Calculations on ferroelectric lithium niobate with DD-r²SCANH with spin-orbit coupling yield an excess of the least direct gap over the band gap by DD-r2SCANH of 0.09 eV.

With DD-r²SCANH with spin-orbit coupling, we obtain for GaAlO3 (R-3) an excess of the least direct gap over the band gap by DD-r2SCANH of 0.12 eV.

Calculations on Bi1 Li5 O5 (#2) with DD-r²SCANH with spin-orbit coupling yield an excess of the least direct gap over the band gap by DD-r2SCANH of 0.25 eV.

With DD-r²SCANH with spin-orbit coupling, we obtain for defect chalcopyrite cadmium gallium selenide an excess of the least direct gap over the band gap by DD-r2SCANH of 0.00 eV.